adsorbate-free Mo(110), surface Mo atom (bonded to H and 10 Mo, and to Ga of the adsorbate; 0.1 Å above the adsorbate-free surface's top heavy atom) beside intact adsorbed GaEt3, surface coverage 0.89 nm⁻² | r²SCAN ΔSCF on r²SCAN+rVV10 geometries (remark: its lab check passed, but had no case like this; at best metastable, as a reacted form is lower) | Mo 3d5/2 XPS peak position on a Fermi-referenced binding-energy scale calibrated with one measured line: 227.79 eV | Mo 3d5/2 core-level shift with respect to the substrate line: -0.11 eV | ΔBE_initial(Mo 3d5/2) vs. substrate peak: 0.03 eV | relaxation contribution to the Mo 3d5/2 chemical shift with respect to the substrate peak: -0.14 eV